Calculated properties

Co2Pt4Ni3 (C2/m), (100) surface, 12.2 Å film; HSE06; density of states within about 0.2 eV of the Fermi level 0.295 states/eV per atom; spin polarisation near the Fermi level -14.88 %; largest spin moment on one atom 2.495 μB
TiSc4O4Se4(001) (C2/m, monoclinic), 16.2 Å slab; r²SCAN; density of states within about 0.2 eV of the Fermi level 0.089 states/eV per atom